Calculations on conduction electrons in MgZn2O3 (magnesium zinc oxide) (P-3m1) with HSE06+SOC yield a Seebeck coefficient at 600 K (doping 1e+18 per cm³) of -419 μV/K, a Seebeck coefficient at 600 K (doping 1e+19 per cm³) of -227 μV/K and a Seebeck coefficient at 600 K (doping 1e+20 per cm³) of -77 μV/K.
With HSE06+SOC, we obtain for p-type carriers in YPdAs (yttrium palladium arsenide) (Pnma) a Seebeck coefficient at 600 K (doping 1e+18 per cm³) of -3 μV/K, a Seebeck coefficient at 600 K (doping 1e+19 per cm³) of 21 μV/K and a Seebeck coefficient at 600 K (doping 1e+20 per cm³) of 67 μV/K.
Calculations on conduction electrons in Al2GeS (I-42d) with r2SCAN+SOC yield a Seebeck coefficient at 600 K (doping 1e+18 per cm³) of -528 μV/K, a Seebeck coefficient at 600 K (doping 1e+19 per cm³) of -332 μV/K, a Seebeck coefficient at 600 K (doping 1e+20 per cm³) of -159 μV/K and a Seebeck coefficient at 600 K (doping 1e+21 per cm³) of -53 μV/K.
Calculations on p-type carriers in CaAg2MgF6 (calcium silver magnesium fluoride) (P21/c) with r2SCAN+SOC (remark: The holes are so heavy that they may hop rather than move in bands, which the calculation assumes) yield a Seebeck coefficient at 600 K (doping 1e+18 per cm³) of 886 μV/K, a Seebeck coefficient at 600 K (doping 1e+19 per cm³) of 688 μV/K, a Seebeck coefficient at 600 K (doping 1e+20 per cm³) of 490 μV/K and a Seebeck coefficient at 600 K (doping 1e+21 per cm³) of 292 μV/K.
Calculations on electrons in Ag2Hf(BO3)2 (C2/m) with HSE06+SOC yield a Seebeck coefficient at 600 K (doping 1e+18 per cm³) of -478 μV/K, a Seebeck coefficient at 600 K (doping 1e+19 per cm³) of -283 μV/K and a Seebeck coefficient at 600 K (doping 1e+20 per cm³) of -113 μV/K.
Calculations on holes in InNb3O9 (P21) with HSE06+SOC (remark: The holes are so heavy that they may hop rather than move in bands, which the calculation assumes) yield a Seebeck coefficient at 600 K (doping 1e+18 per cm³) of 830 μV/K, a Seebeck coefficient at 600 K (doping 1e+19 per cm³) of 632 μV/K, a Seebeck coefficient at 600 K (doping 1e+20 per cm³) of 434 μV/K and a Seebeck coefficient at 600 K (doping 1e+21 per cm³) of 236 μV/K.
Calculations on p-type carriers in MgHfO3 (magnesium hafnium oxide) (R3c) with HSE06+SOC yield a Seebeck coefficient at 600 K (doping 1e+18 per cm³) of 830 μV/K, a Seebeck coefficient at 600 K (doping 1e+19 per cm³) of 632 μV/K, a Seebeck coefficient at 600 K (doping 1e+20 per cm³) of 434 μV/K and a Seebeck coefficient at 600 K (doping 1e+21 per cm³) of 244 μV/K.
Calculations on holes in La2(CN2)NCl (Cmmm) with r2SCAN+SOC yield a Seebeck coefficient at 600 K (doping 1e+18 per cm³) of 659 μV/K, a Seebeck coefficient at 600 K (doping 1e+19 per cm³) of 461 μV/K, a Seebeck coefficient at 600 K (doping 1e+20 per cm³) of 265 μV/K and a Seebeck coefficient at 600 K (doping 1e+21 per cm³) of 79 μV/K.
Calculations on p-type carriers in Bi2Ge2S5 (P-3m1) with r2SCAN+SOC (remark: The undoped crystal's own electrons and holes change the coefficient by 10 μV/K or more up to 10¹⁹ per cm³ at 600 K and up to 10²⁰ at 900 K, and the second set's often at heavier doping and lower temperature too. Those values hang on the gap, and on giving electrons and holes the same relaxation time. r2SCAN usually makes a gap too narrow. HSE06 gives these bands a gap of 0.62 eV) yield a Seebeck coefficient at 600 K (doping 1e+18 per cm³) of 224 μV/K, a Seebeck coefficient at 600 K (doping 1e+19 per cm³) of 436 μV/K, a Seebeck coefficient at 600 K (doping 1e+20 per cm³) of 272 μV/K and a Seebeck coefficient at 600 K (doping 1e+21 per cm³) of 105 μV/K.
Calculations on p-type carriers in SrRb2P2O7 (C2/c) with HSE06+SOC (remark: The holes are so heavy that they may hop rather than move in bands, which the calculation assumes) yield a Seebeck coefficient at 600 K (doping 1e+18 per cm³) of 791 μV/K, a Seebeck coefficient at 600 K (doping 1e+19 per cm³) of 592 μV/K, a Seebeck coefficient at 600 K (doping 1e+20 per cm³) of 394 μV/K and a Seebeck coefficient at 600 K (doping 1e+21 per cm³) of 201 μV/K.
Calculations on holes in PbSb2O6 (P-31m) with HSE06+SOC yield a Seebeck coefficient at 600 K (doping 1e+18 per cm³) of 599 μV/K, a Seebeck coefficient at 600 K (doping 1e+19 per cm³) of 402 μV/K, a Seebeck coefficient at 600 K (doping 1e+20 per cm³) of 214 μV/K and a Seebeck coefficient at 600 K (doping 1e+21 per cm³) of 88 μV/K.
With r2SCAN+SOC, we obtain for conduction electrons in AlCuTeS (Cc) a Seebeck coefficient at 600 K (doping 1e+18 per cm³) of -584 μV/K, a Seebeck coefficient at 600 K (doping 1e+19 per cm³) of -388 μV/K, a Seebeck coefficient at 600 K (doping 1e+20 per cm³) of -207 μV/K and a Seebeck coefficient at 600 K (doping 1e+21 per cm³) of -74 μV/K.
Calculations on p-type carriers in PbCN2 (Pnma) with HSE06+SOC yield a Seebeck coefficient at 600 K (doping 1e+18 per cm³) of 751 μV/K, a Seebeck coefficient at 600 K (doping 1e+19 per cm³) of 552 μV/K, a Seebeck coefficient at 600 K (doping 1e+20 per cm³) of 355 μV/K and a Seebeck coefficient at 600 K (doping 1e+21 per cm³) of 165 μV/K.
Calculations on p-type carriers in Lu3ScO6 (lutetium scandium oxide) (R-3) with r2SCAN+SOC (remark: The holes are so heavy that they may hop rather than move in bands, which the calculation assumes) yield a Seebeck coefficient at 600 K (doping 1e+18 per cm³) of 824 μV/K, a Seebeck coefficient at 600 K (doping 1e+19 per cm³) of 626 μV/K, a Seebeck coefficient at 600 K (doping 1e+20 per cm³) of 428 μV/K and a Seebeck coefficient at 600 K (doping 1e+21 per cm³) of 232 μV/K.
With HSE06+SOC, we obtain for p-type carriers in wurtz-stannite CdLi2SiS4 a Seebeck coefficient at 600 K (doping 1e+18 per cm³) of 699 μV/K, a Seebeck coefficient at 600 K (doping 1e+19 per cm³) of 501 μV/K, a Seebeck coefficient at 600 K (doping 1e+20 per cm³) of 304 μV/K and a Seebeck coefficient at 600 K (doping 1e+21 per cm³) of 121 μV/K.
Calculations on p-type carriers in O1-NiO2 with r2SCAN+U+SOC (remark: The undoped crystal's own electrons and holes change the coefficient by 10 μV/K or more up to 10¹⁸ per cm³ at 900 K, and the second set's often at heavier doping and lower temperature too. Those values hang on the gap, and on giving electrons and holes the same relaxation time. HSE06 gives these bands a gap of 2.48 eV) yield a Seebeck coefficient at 600 K (doping 1e+18 per cm³) of 848 μV/K, a Seebeck coefficient at 600 K (doping 1e+19 per cm³) of 650 μV/K, a Seebeck coefficient at 600 K (doping 1e+20 per cm³) of 452 μV/K and a Seebeck coefficient at 600 K (doping 1e+21 per cm³) of 255 μV/K.